Calculated properties

When Al1 Ga4 In1 P6 (space group R3) is calculated with PBE0, the calculated widest gap near the Fermi level is 2.816 eV and the calculated gap between filled and empty levels is 2.816 eV.